DFT results

compound & case & functional & remark & charge transition level above the Si VBM for +2 → +1, at the fixed geometry of the initial charge state [eV] & E(q = +1, geometry of q = +2) − E(q = +1, relaxed geometry) [eV] & total mass-weighted displacement, +2/+1 [amu^½ Å] \\
\hline
oxygen vacancy near the interface of silicon (111) with SiO$_{2}$ & at a depth of 0.6 Å in amorphous SiO$_{2}$ from interface 1, 2-fold coordinated by Si & DFT-HSE06 & one site in one model; one charge is only metastable; this method missed its lab check & 0.01 & 0.26 & 2.5 \\